DFT results

At the DD-RSH-CAM level, HfMgO₅Si [C2/c] shows a calculated Eg of 8.16 eV.
At the vdW-DF3-opt2 level, AgAsSi [R3m] (lattice parameters set to AgSiP values) shows a calculated Eg of 0.00 eV.